Simulation summary

Interstitial Cl in Rh [Fm-3m] (most stable site, Cl next to 6 Rh) was studied in r²SCAN, where its shortest Cl-Rh distance equals 2.16 Å and its distance of Cl from the nearest ideal Rh site equals 1.90 Å.